Crystal  Space group  Case  Functional  Remark  Computed band gap [eV]  experiment
CuC5N3H4S  P21, #4  -  DFT-HSE06  -  2.5  -
HgZn3Te4  Amm2, #38  -2% strain applied along the [010] axis  mBJ  -  1.5  -
PtPdAuIn  Pmm2  -  DFT-PBE  -  0.0  -
PbFCl-type LaOCl  -  -  LAK  -  4.7  -
NiTi2S2Se2  Cm, #8  -1% strain applied along the [100] axis  GFN1-xTB (tight binding)  doubtful: it relaxed to a cell whose proportions differ from the given one's by over 8%  0.0  -
1T-PtSe2  P-3m1, #164  [1-100], [0001] shear strain component = +1.5%  rev-vdW-DF2  -  0.0  PtSe2 (1T, P-3m1): band gap 0.62 eV (film, bilayer, scanning tunneling spectroscopy)
Sr2LaRuO6  R-3, #148  -  DFT-PBE  -  0.4  -
GaB2N3  Imm2  -0.8% biaxial strain in the (001) plane  HSE06@PBE  -  4.1  -
Sc5Al3N8  P2/m  -  optB88-vdW  -  0.6  -
CaPt5  P6/mmm  -  LAK  -  0.0  -
Sc2In2Al3N7  Cm, #8  -2.25% biaxial strain parallel to (001), zero out-of-plane strain  PW91  -  2.4  -
PbSrHfSnO6  P4/mmm, #123  -  HSE06@PBE  -  3.8  -
AlBN2  P-4m2, #115  [100], [001] shear strain component = +3.6%  DFT-HSE06  -  4.4  -
arsenopyrite FeAsS  -  under biaxial strain of -3% in the (100) plane  DFT-PBEsol  -  0.8  unstrained FeAsS (P21/c): band gap 0.78 eV
HfZrO4  Pmmn, #59  -  GW (G₀W₀@PBE)  -  5.8  -
AlInGa2Sb4  P222, #16  -  DFT-r2SCAN  -  0.0  -
Hf2Ti3N5  R-3m, #166  under biaxial strain of +2% in the (0001) plane  DFT (LDA)  -  0.0  -
rutile MgF2  -  -  GW (G₀W₀@PBE)  -  11.1  optical gap 11.8 eV (single crystal, approximate one-photon absorption edge)
GeSi3O8  P321, #150  P321 site ordering, fraction of unlike pairs = 12%  HSE06@PBE  -  5.9  -
Sn4Si4Te9S3  P1, #1  using the Sn4Ge4Te9S3 cell parameters  DFT-HSE06  -  1.3  -
RbAsF6  R-3, #148  -  GW (G₀W₀@PBE)  -  9.8  -
NaSbSeTe  R3m, #160  -  HSE06@PBE  -  1.3  -
ErNbO4  I-4m2, #119  under biaxial strain of +3% in the (001) plane  DFT-PBEsol  -  0.0  -
MgCdF4  Cmmm, #65  under biaxial strain of +3% in the (010) plane  GLLB-SC  -  7.5  -
Mg2ZnPAs  P3m1, #156  -  DFT-PBE  -  0.6  -
AsI3  R-3, #148  under 2 GPa  B3PW91  -  3.0  AsI3 (R-3) at ambient pressure: band gap 2.54 eV (single crystal, linear extrapolation to 0 K)
ZrTi3Se8  P-4m2, #115  +2% biaxial strain parallel to (100), zero out-of-plane strain  MS2  -  0.0  -
RuW2NbO8  Cmmm, #65  +1.5% strain applied along the [001] axis  LAK  -  0.0  -
Al2AsPO8  P222, #16  -  PBE+D3(BJ)  -  3.5  -
Ba2TiSnO6  Fm-3m  -2.4% biaxial strain in the (001) plane  r2SCANh  -  4.5  -
CsKPdBr4  Pmmm, #47  -  DFT-HSE06  -  2.6  -
Nb2Cd3P4  P-43m  -  DFT (LDA)  -  0.0  -